{"formula": "a-HfO₂ between tungsten (110) contacts", "case": "W atom (bonded to 2 O at 2.10 to 2.33 Å and 8 W at 2.70 to 3.29 Å; in the electrode's outer plane) in a stack", "xc": "PBEsol ΔSCF on r2SCAN geometries", "remark": "atoms' shifts narrowly missed their lab check; one small model of the interface; the stack has a lower, rebuilt form", "tungsten 4f7/2 photoelectron binding energy Eb below the Fermi level, calibrated to one experimental reference line [eV]": 31.53, "EB(W 4f) − mean EB(W 4f, electrode interior) [eV]": 0.40, "tungsten 4f binding energy shift excluding final-state screening, measured from the average line inside the electrode [eV]": 0.58, "final-state (screening) contribution to the W 4f binding-energy shift, referenced to the electrode-interior average [eV]": -0.18}